antimony oxysulfide (110) [Cmc2_1], thickness t = 11.1 Å by HSEsol -> electron affinity 3.92 eV